{"compound": "Y4CoCr3O12", "space_group": "P-1", "method": "r2SCAN+U", "effective mass mn* for electrons 5° away from [110] [m0]": 1.8, "effective mass mn* for electrons 2° away from [1−10] [m0]": 3.6, "c-axis electron effective mass [m0]": 38}
{"compound": "LiAgF6", "space_group": "R-3", "method": "DFT-r2SCAN", "mn* parallel to the (001) plane [m0]": 12, "c-axis electron effective mass [m0]": 6.0}
{"compound": "BaCuCm2O5", "space_group": "P4/mbm", "method": "DFT-r2SCAN", "mn* parallel to the (001) plane [m0]": 7.5, "c-axis electron effective mass [m0]": 2.2}
{"compound": "C4H18Ca2Cl4O8", "space_group": "P21/c", "method": "r2SCAN+rVV10", "electron effective mass me* at 2° from a [m0]": 0.56, "conduction-band effective mass along b [m0]": 0.61, "conduction-band effective mass at 2° from the normal to the (001) plane [m0]": 2.3}
{"compound": "Sr2Ca2SbAsO", "space_group": "I4mm", "method": "r2SCAN+rVV10", "mn* parallel to the (001) plane [m0]": 0.19, "c-axis electron effective mass [m0]": 1.0}
{"compound": "GdAu2(SO4)4", "space_group": "C2/m", "method": "DFT-r2SCAN", "conduction-band effective mass along b [m0]": 3.0, "electron effective mass at 3° from the c axis [m0]": 9.1}
{"compound": "FrAgThS3", "space_group": "Cmcm", "method": "r2SCAN+rVV10", "electron effective mass me* along the a direction [m0]": 0.70, "conduction-band effective mass along b [m0]": 2.2, "c-axis electron effective mass [m0]": 2.9}
{"compound": "C4H5AgN4O3", "space_group": "P21", "method": "r2SCAN+rVV10", "electron effective mass at 4° from the c axis [m0]": 1.7, "effective mass of conduction electrons along a direction inclined 4° to the reciprocal lattice vector a* [m0]": 2.5, "conduction-band effective mass along b [m0]": 13}
{"compound": "MoSeS", "space_group": "P-3m1", "method": "r2SCAN+rVV10", "mn* parallel to the (001) plane [m0]": 0.79, "c-axis electron effective mass [m0]": 0.72}
{"compound": "K2PtCl4", "space_group": "P4/mmm", "method": "r2SCAN+rVV10", "mn* parallel to the (001) plane [m0]": 0.63, "c-axis electron effective mass [m0]": 5.9}
{"compound": "AgPd2AuF8", "space_group": "P-1", "method": "r2SCAN+rVV10", "effective mass mn* for electrons 8° away from [10−1] [m0]": 12, "effective mass mn* for electrons 30° away from [101] [m0]": 16}
{"compound": "BiGaO3", "space_group": "R3c", "method": "DFT-r2SCAN", "mn* parallel to the (001) plane [m0]": 0.61, "c-axis electron effective mass [m0]": 0.48}
{"compound": "CsRb2K2ReO6", "space_group": "C2/m", "method": "DFT-r2SCAN", "effective mass mn* for electrons 8° away from [10−1] [m0]": 1.0, "effective mass mn* for electrons 8° away from [101] [m0]": 1.2, "conduction-band effective mass along b [m0]": 2.4}
{"compound": "RbGa(HPO3)2", "space_group": "P63mc", "method": "DFT-r2SCAN", "mn* parallel to the (001) plane [m0]": 0.50, "c-axis electron effective mass [m0]": 0.91}
{"compound": "C7H11KO9S", "space_group": "P-1", "method": "r2SCAN+rVV10", "electron effective mass me* at 2° from a [m0]": 12}
{"compound": "InAlSe2", "space_group": "P-1", "method": "r2SCAN+rVV10", "effective mass mn* for electrons 16° away from [110] [m0]": 0.17, "conduction-band effective mass at 9° from the normal to the (001) plane [m0]": 0.34, "electron effective mass me* at 16° from a [m0]": 1.6}
{"compound": "Ag2PdBr4", "space_group": "Cmce", "method": "r2SCAN+rVV10", "conduction-band effective mass along b [m0]": 1.8, "c-axis electron effective mass [m0]": 1.9, "electron effective mass me* along the a direction [m0]": 2.4}
{"compound": "CsCoAsCl6", "space_group": "C2", "method": "r2SCAN+U+rVV10", "conduction-band effective mass along b [m0]": 25}
{"compound": "SrZrTeO6", "space_group": "P312", "method": "DFT-r2SCAN", "mn* parallel to the (001) plane [m0]": 0.53, "c-axis electron effective mass [m0]": 0.91}
{"compound": "Cs2RbOCl", "space_group": "Cmcm", "method": "r2SCAN+rVV10", "c-axis electron effective mass [m0]": 0.39, "conduction-band effective mass along b [m0]": 0.46, "electron effective mass me* along the a direction [m0]": 0.47}
{"compound": "C10H20CdN10O10", "space_group": "P-1", "method": "r2SCAN+rVV10", "electron effective mass me* along the a direction [m0]": 8.3, "conduction-band effective mass 18° off the ac-plane normal [m0]": 30}
{"compound": "C4H8ClLiO2", "space_group": "P212121", "method": "r2SCAN+rVV10", "c-axis electron effective mass [m0]": 1.3, "electron effective mass me* along the a direction [m0]": 1.4, "conduction-band effective mass along b [m0]": 4.1}
{"compound": "Y2ZrS5", "space_group": "Cmcm", "method": "r2SCAN+rVV10", "electron effective mass me* along the a direction [m0]": 0.63, "c-axis electron effective mass [m0]": 1.8, "conduction-band effective mass along b [m0]": 2.1}
{"compound": "Bi(SO4)F", "space_group": "C2/m", "method": "DFT-r2SCAN", "conduction-band effective mass along b [m0]": 0.37, "electron effective mass at 7° from the c axis [m0]": 0.75, "effective mass of conduction electrons along a direction inclined 7° to the reciprocal lattice vector a* [m0]": 2.0}